DFT results

| Formula | Space group | Functional | Result |
|---|---|---|---|
| RuCr3Zr2 | P6_3/mmc, hexagonal | DFT-PBE | unit cell dimension a 4.994 Å; c lattice constant 8.590 Å |
| TaSi5Ge6 | C2, monoclinic | PET-OMAD-S (machine-learned potential) | enthalpy of formation 0.27 eV per atom |